scalar-relativistic PBE0 predicts that an isolated pair of neutral Re and Ir atoms (lowest electronic state found, relative to the separate atoms) (remark: not checked against measurements; lacks spin-orbit coupling, which matters here) has a two-body interaction energy at 1.1 Å separation of 176.3 eV, a two-body interaction energy at 1.2 Å separation of 105.9 eV, a two-body interaction energy at 1.3 Å separation of 62.92 eV, a two-body interaction energy at 1.4 Å separation of 36.14 eV, a two-body interaction energy at 1.5 Å separation of 19.72 eV and a two-body interaction energy at 1.6 Å separation of 9.742 eV.

PBEsol on r²SCAN geometries predicts that calcium diffusion by exchange with a vacancy in AlMo3 [Pm-3n] (substitutional on the Mo site, paired with V_Mo) (remark: the same calculation in r2SCAN missed its lab check; an upper bound) has an Ea for diffusion at constant cv of 2.73 eV.

r²SCAN+rVV10 predicts that a single Pd atom adsorbed at a close-packed step of Ni(100) (remark: this method missed its lab check on barriers) has a hopping activation energy on the upper side of the step, on the terrace of 0.753 eV, a migration barrier along the step bottom, by hopping of 0.396 eV, a step-descent barrier by hopping, from the upper step edge of 1.322 eV, a saddle-point energy for hopping down the step relative to the terrace-diffusion saddle point of 0.569 eV, an interlayer diffusion barrier by the exchange (push-out) mechanism, from the upper step edge of 0.975 eV and an EES (exchange), descent saddle relative to terrace saddle of 0.222 eV.

r²SCAN ΔSCF on r²SCAN+rVV10 geometries predicts that a Si atom (in Cl4Si2; bonded to Cl and Si, and to 2 O of the surface) of the adsorbed product of the step O-H* + O-Si(SiCl3)Cl2* → (O)2Si(SiCl3)Cl* + HCl (earlier: Si2Cl6 binds at O-H and loses Cl as HCl; SiCl3 = trichlorosilyl) on hydroxylated α-Al2O3(0001), with 15.3 bridging OH per nm² (coverage 0.73 per nm²) (remark: its lab check passed, but had no case like this; the product may have lower forms) has a Si 2p3/2 BE (vs. E_vac of the adsorbate-free surface, one-point calibration to experiment) of 106.14 eV.